{"formula": "Co6Fe2Lu3Ni", "sg": "R-3m, No. 166", "xc": "PBEsol+DMFT", "largest long-lived d-shell local moment in the paramagnetic state [μB]": 1.700, "largest instantaneous d-shell magnetic moment [μB]": 2.305, "quasiparticle mass renormalization": 2.699}
{"formula": "Mg3Cd2BeSe6", "sg": "P3m1", "xc": "PET-OMat-S (machine-learned potential)", "remark": "without LO-TO splitting", "highest optical phonon frequency at Γ [cm-1]": 506}
{"formula": "C4Hf5MoN2", "sg": "C2/m, No. 12", "xc": "r²SCAN", "cell volume per atom [Å^3/atom]": 11.8}
{"formula": "AlO3Y", "sg": "R-3c, No. 167", "expt.": "AlO3Y (perovskite structure, Pnma): longitudinal speed of sound = 8.12 km/s (polycrystal), transverse speed of sound = 4.57 km/s (polycrystal)", "xc": "MACE-MPA-0 (machine-learned potential)", "Voigt–Reuss–Hill shear modulus [GPa]": 101.7, "polycrystalline Young's modulus (Hill) [GPa]": 259.5, "Poisson's ratio (Voigt–Reuss–Hill average)": 0.276, "longitudinal wave velocity of the polycrystalline aggregate [km/s]": 7.913, "polycrystalline transverse sound velocity [km/s]": 4.404, "Θ_D (elastic) [K]": 669.4}
{"formula": "Bi2S2Sb", "sg": "C2/m, No. 12", "case": "on the lattice of Bi2AsS2", "xc": "mTASK", "calculated minimum direct energy gap [eV]": 0.581}
{"formula": "Sb2SSeTe", "sg": "C2/m", "case": "-3% biaxial strain in the (100) plane", "xc": "vdW-DF2", "energy difference ΔE with respect to the unstrained lattice [meV per atom]": 14.15, "average in-plane normal stress (+ tensile, − compressive) [GPa]": -2.401}
{"formula": "Ir2Mg2ScTiZn2", "sg": "P-4m2, No. 115", "xc": "r²SCAN", "E_form [eV/atom]": -0.54}
{"formula": "TlTaF8", "sg": "Amm2", "xc": "PBEsol", "effective mass of electrons [m₀]": 0.45}